Calculated properties

r²SCAN shifted to the HSE06 gap run on Sr2Ti2As2OF2 (I4/mmm) finished: refractive index at long wavelengths = 4.24, electronic permittivity = 17.9, refractive index at 589 nm = 2.75, birefringence at long wavelengths = 2.255, birefringence at 589 nm = 0.086, onset of direct absorption at 1 per μm = 0.69 eV
DFT-r2SCAN run on Mg4IrAg3 (P4/mmm) finished: plasma frequency = 5.98 eV, rms Fermi velocity = 9.31 ×10⁵ m/s, resistivity times mean free path = 13.6 ×10⁻¹⁶ Ω m², lowest plasma frequency = 5.32 eV, highest plasma frequency = 6.29 eV, resistivity times mean free path along best axis = 12.3 ×10⁻¹⁶ Ω m²
r²SCAN+U run on ErFeO3 orthoferrite finished: largest spin moment within a sphere without 4f moments = 3.93 μB, mean spin splitting in the top 1 eV of filled states = 0.021 eV, mean spin splitting in the bottom 1 eV of empty states = 0.006 eV, best other order less best altermagnet = 27 meV per magnetic atom
DFT-r2SCAN run on Hf2Ni2Sb (P4/mbm) finished: formation energy = -0.57 eV/atom
DFT-r2SCAN run on CaLa2YRh (No. 123) finished: mean Bader charge (Ca) = 0.90 e, mean Bader charge (La) = 0.62 e, mean Bader charge (Y) = 0.49 e, mean Bader charge (Rh) = -2.54 e
r²SCAN+rVV10 run on PbCdSnCl6 (No. 102) finished: mean Bader basin volume (Pb) = 24.4 Å³, mean Bader basin volume (Cd) = 16.0 Å³, mean Bader basin volume (Sn) = 22.5 Å³, mean Bader basin volume (Cl) = 33.6 Å³
r²SCAN+U run on SrMn(CO3)2 (No. 148) finished: largest spin moment within a sphere = 4.29 μB
DFT-r2SCAN run on Ca2RhZn (P21/m) finished: states at the Fermi level per eV per atom of its element (Ca 3d) = 0.23, states at the Fermi level per eV per atom of its element (Rh 4d) = 0.27, states at the Fermi level per eV per atom of its element (Zn 3d) = 0.005
DFT-r2SCAN run on RhPd14Sb (No. 38) finished: states at Fermi level with spin-orbit coupling = 1.24 per eV per atom
r²SCAN+rVV10 shifted to the HSE06 gap run on Sc2Te3 (Immm) finished: theoretical onset above band gap = 0.80 eV, onset of direct absorption at 10 per μm = 1.84 eV, direct absorption at 589 nm = 15 per μm, efficiency of an ideal solar cell 0.5 μm thick by direct absorption = 9.1 %
DFT-r2SCAN run on CaMg2AsP (P3m1) finished: theoretical least direct gap = 2.70 eV
DFT-r2SCAN run on Cr3N2 (No. 12) finished: formation energy = -0.42 eV/atom